With rev-vdW-DF2, we obtain for CH3Br adsorbed on N/Ti-terminated TiN(100) a shortest Br–Ti bond length between adsorbate and surface of 2.89 Å, a C–H bond distance in the adsorbate of 1.09 Å and a C–Br bond distance in the adsorbate of 1.97 Å. With rev-vdW-DF2, we obtain for SiBrCl3 adsorbed on Si-terminated TiSi(210) (axes b < c < a) a shortest Br–Ti bond length between adsorbate and surface of 2.79 Å, a Cl–Si bond distance in the adsorbate of 2.04 Å and a Si–Br bond distance in the adsorbate of 2.27 Å. With rev-vdW-DF2, we obtain for HBr adsorbed on a bare TiSi2 (C54) (001) slab (coverage 0.64 per nm², intact) (remark: the thin slab distorts; the surface is metastable, as it has a lower form; at best metastable, as a reacted form is lower in r2SCAN+rVV10) a shortest bond from adsorbate Br to surface Ti of 2.75 Å.